Crystal & Symmetry & Case & Method & Remark & Surface energy γ [J m-2] \\
\hline
(10-11) Ga8Pd6Mg surface & #148 & 11.8 Å film & r2SCAN+SOC & doubtful: it includes the strain energy of another functional's geometry & 1.30 \\